formula, case, method, remark, result
glassy La2Si2O7, "one Ne atom, at one cell's bottleneck, in a ring of 3 La, 1 Si and 4 O atoms, centred 1.3 Å from the nearest atom of the undisturbed glass, closest contact Ne to O 2.42 Å", PBE0-D3(BJ) on r2SCAN+rVV10 geometries, not checked against measurements; a learned potential made the glass; bonds of the glass change, "barrier to permeation (highest point of the easiest path through the glass, relative to the free gas) 1.54 eV"
amorphous CaMgSi2O6, "one N2 molecule, at one cell's bottleneck, in a ring of 2 Mg, 4 Si and 6 O atoms, centred 1.74 Å from the nearest atom of the undisturbed glass, closest contact N to Mg 2.38 Å", r2SCAN+rVV10, not checked against measurements; a learned potential made the glass; bonds of the glass change, "barrier to permeation (highest point of the easiest path through the glass, relative to the free gas) 1.92 eV; barrier to diffusion (highest point of the easiest path through the glass, relative to the lowest site) 1.79 eV; zero-point correction to the barrier to permeation 0.07 eV"
Si36O75H6 model of amorphous SiO2 with a 1:6 OH-to-Si ratio, "one Cl2 molecule, at one cell's bottleneck, in a ring of 8 Si and 8 O atoms, centred 0.69 Å from the nearest atom of the undisturbed glass, closest contact Cl to H 2.17 Å", r2SCAN on r2SCAN+rVV10 geometries, not checked against measurements; the glass is a bond-switching model; a lower path may be missing, "barrier to permeation (highest point of the easiest path through the glass, relative to the free gas) 2.67 eV; barrier to diffusion (highest point of the easiest path through the glass, relative to the lowest site) 2.83 eV"
amorphous SnO2, one Ne atom, r2SCAN on r2SCAN+rVV10 geometries, not checked against measurements; a learned potential made the glass, "barrier to permeation (highest point of the easiest path through the glass, relative to the free gas, median over 5 cells) 2.86 eV; barrier to diffusion (highest point of the easiest path through the glass, relative to the lowest site, median over 5 cells) 2.23 eV"